Computed values

1. rorisite (CaFCl) (space group P4/nmm, tetragonal), +1.5% (001) biaxial strain: optB88-vdW CBM effective mass 0.82 m0
2. Cd2SSe (space group P-4m2), +2% uniaxial strain along [001], other dimensions held: WC CBM effective mass 0.07 m0
3. tetragonal Al1 B1 N2 (space group P$\bar{4}$m2, tetragonal), sheared by +1.5% between the [001] and [100] axes: DFT-PBE CBM effective mass 0.41 m0
4. rhombohedral KYS$_{2}$ (potassium yttrium sulfide) (space group R$\bar{3}$m, rhombohedral): GLLB-SC CBM effective mass 0.60 m0
5. cristobalite-type boron phosphate, +2% (100) biaxial strain: DFT-r2SCAN CBM effective mass 0.56 m0
6. PbCl2-type barium iodide: SCAN CBM effective mass 0.55 m0
7. LiF (space group Fm-3m), at 3 GPa: DFT (LDA) CBM effective mass 0.94 m0
8. tetragonal Al1 As2 B1 (space group P$\bar{4}$m2, tetragonal): DFT-PBEsol (remark: doubtful) CBM effective mass 0.42 m0
9. rhombohedral InAlN$_{2}$ (indium aluminum nitride) (space group R3m, rhombohedral): DFT (LDA) CBM effective mass 0.15 m0
10. antifluorite rubidium selenide (space group Fm$\bar{3}$m, cubic): DFT (LDA) CBM effective mass 0.29 m0
11. rock-salt NaBr (space group Fm-3m), -1.5% biaxial strain in the (110) plane: WC CBM effective mass 0.31 m0
12. trigonal CaMg$_{2}$Bi$_{2}$ intermetallic (space group P$\bar{3}$m1, trigonal), at 4 gigapascals: WC CBM effective mass 0.29 m0
13. rhombohedral MgZnSe$_{2}$ (magnesium zinc selenide) (space group R$\bar{3}$m, rhombohedral): DFT-PBE CBM effective mass 0.22 m0
14. cubic double perovskite lead magnesium tungstate: DFT-PBEsol CBM effective mass 0.95 m0
15. cubic Rb$_{3}$LiI$_{4}$ (rubidium lithium iodide) (space group Pm$\bar{3}$m, cubic): rev-vdW-DF2 CBM effective mass 0.35 m0
16. tetragonal boron arsenate (BAsO$_{4}$) (space group I$\bar{4}$, tetragonal), at the lattice parameters of BPO$_{4}$: DFT-r2SCAN CBM effective mass 0.65 m0
17. monoclinic Al2 Ga1 P1 Sb2 (space group Cm, monoclinic), at the lattice parameters of GaAl$_{2}$AsSb$_{2}$: DFT-PBEsol CBM effective mass 0.21 m0
18. cubic lithium oxide (Li$_{2}$O) (space group Fm$\bar{3}$m, cubic), +1% (001) biaxial strain: DFT (LDA) (remark: doubtful) CBM effective mass 0.50 m0
19. GaAlN2 (space group P3m1), +2.4% biaxial strain in the (0001) plane, other dimensions held: r²SCAN+D3(BJ) CBM effective mass 0.23 m0
20. stishovite (SiO2) (space group P42/mnm), at 2 GPa: DFT-PBEsol CBM effective mass 0.44 m0; vs experiment: SiO2 (amorphous): electron mass = 0.5 m_e (film, tunnelling effective mass, thermally grown thin oxide, Fowler-Nordheim tunnelling)
21. rock-salt cesium fluoride, at 3 gigapascals: DFT-PBE (remark: doubtful) CBM effective mass 0.40 m0
22. Ga2AlPAs2 (space group I-4m2): PBE+D4 CBM effective mass 0.08 m0
23. MgAl2Se4 (space group Fd-3m): DFT-PBE CBM effective mass 0.37 m0
24. antifluorite sodium selenide (space group Fm$\bar{3}$m, cubic): DFT-PBEsol CBM effective mass 0.23 m0